Calculated properties

compound & symmetry & system & functional & remark & highest zone-center phonon frequency [cm⁻¹] \\
\hline
CuAl3P2Se2 & P-4m2 & +2% biaxial strain in the (001) plane, other dimensions held & PBEsol & without LO-TO splitting & 423 \\
TiTaWMo & Cmm2 & - & PET-OMat-S (machine-learned potential) & without LO-TO splitting & 219 \\